## Zr₃Te₂ in I4/mmm
r²SCAN results
density of states within about 0.4 eV of the Fermi energy: 0.605 states/eV per atom

## V₆PtIn in Pm3̄, Pd dopant on a Pt site, 1/4 substitution
SCAN+rVV10 results
density of states within about 0.4 eV of the Fermi energy: 1.149 states/eV per atom

## MnPSe₄ in C2/m, As dopant on a Se site (next to 1 Mn and 2 P), 1/24 substitution
DFT-LDA results
density of states within about 0.4 eV of the Fermi energy: 0.363 states/eV per atom
spin polarization ratio near the Fermi energy: -2.44 %
total spin magnetic moment of the cell: 13.77 Bohr magnetons
largest local magnetic moment (spin contribution): 3.127 Bohr magnetons

## Pd₂NiAu in P4/mmm
WC results
density of states within about 0.4 eV of the Fermi energy: 1.090 states/eV per atom
spin polarization ratio near the Fermi energy: -56.74 %
largest local magnetic moment (spin contribution): 0.900 Bohr magnetons

## famatinite Cu₃SbS₄, Ag dopant on a Sb site, 1/4 substitution
DFT-LDA results
density of states within about 0.4 eV of the Fermi energy: 0.420 states/eV per atom

## ordered Sc₄FeIn₀.₅Ga₂.₅ in I4/mmm
MS1 results
density of states within about 0.4 eV of the Fermi energy: 0.402 states/eV per atom

## Ta₂V₃Rh in P6₃/mmc, Ti dopant on a Ta site, 1/12 substitution
GGA-PBEsol results
density of states within about 0.4 eV of the Fermi energy: 0.947 states/eV per atom

## molybdenum (Mo), Sr on a lattice site, x_Sr = 3.12%
TM results
density of states within about 0.4 eV of the Fermi energy: 0.616 states/eV per atom